## CuIn₂Se₃Cl [P1], neutral Cl monovacancy, 35-atom cell, from the pure elements
DFT-PBEsol results
formation enthalpy: 2.63 eV

## AgBrCl, neutral Br-on-Cl antisite in a sheet, 36-atom cell
hybrid DFT (HSE06) results
remark: doubtful: the run may have ended in a false, metastable or unconverged electronic or spin state
vacuum work function: 6.66 eV